Calculated properties

Q: What does r²SCAN give for Hf3PAs (space group Cmcm)?
A: The formation energy is -0.9 eV/atom.